Simulation summary

Task: estimate the r²SCAN+rVV10 result for CsErSiS4 (P212121).
Answer: avg. on-site spring constant k of Cs 29 N/m, avg. on-site spring constant k of Er 128 N/m, avg. on-site spring constant k of Si 327 N/m and avg. on-site spring constant k of S 145 N/m

Task: estimate the r²SCAN result for Sc3CuO (Cmcm).
Answer: avg. on-site spring constant k of Sc 125 N/m, avg. on-site spring constant k of Cu 73 N/m and avg. on-site spring constant k of O 112 N/m